## Co at the (20-21)[1-210] symmetric tilt boundary in hexagonal close-packed Ru, 1.39 solute atoms per nm²
DFT (PBEsol) results
remark: the same calculation in r2SCAN missed its lab check
energy change on moving the solute from its most stable bulk Ru site to the most stable segregation site (negative if bound): -0.34 eV